Simulation summary

Crystal	Space group	Method	Remark	Energy of mixing from InAlBSb3 and GaAlBSb3 in the P3m1 structure [meV/atom]
InGaAl2B2Sb6	Cm	BLYP	doubtful: it includes the strain energy of another functional's geometry	3.885